Calculated properties

We ran r2SCAN meta-GGA on ordered YMg0.2Zn0.8 (P4/mmm, tetragonal) and found that its Vzz at the Mg nucleus is -0.20 ×10²¹ V/m², its EFG asymmetry parameter η at the Mg site is 0.00, its Mg NQCC (absolute value) is 0.983 MHz and its highest nuclear quadrupole resonance frequency of magnesium is 0.295 MHz.